According to OFR2, Sc3Sb (Pm-3n) has a heat of formation of -0.49 eV/atom. According to DFT (r2SCAN), RhZnInO4 (#74) has a heat of formation of -1.44 eV/atom. According to DFT (PBEsol), Ni3PdZn4As4 (P-43m) has a heat of formation of -0.26 eV/atom. At the DFT (r2SCAN) level, RuCo3GeSi3 (#146) shows a heat of formation of -0.39 eV/atom. At the DFT (r2SCAN) level, SnMnAg2S4 (#121) shows a heat of formation of -0.37 eV/atom. At the rSCAN level, TlCu4Ca (#216) (remark: doubtful: it includes the strain energy of another functional's geometry) shows a heat of formation of -0.10 eV/atom. According to r²SCAN+rVV10, AlInCu2Pt2Ti2 (#115) has a heat of formation of -0.66 eV/atom. According to MS-PBEl, Cu7Pd (#225) has a heat of formation of -0.05 eV/atom. According to DFT (PBEsol), CaNi3Al2 (P6/mmm) has a heat of formation of -0.47 eV/atom. According to MS1, CaZnSn (F-43m) has a heat of formation of -0.46 eV/atom. At the RPA@r²SCAN level, SnSTe (#186) (remark: doubtful: it includes the strain energy of another functional's geometry) shows a heat of formation of -0.23 eV/atom. According to AM05, W4SiC3 (#42) (remark: doubtful: it includes the strain energy of another functional's geometry) has a heat of formation of 0.11 eV/atom.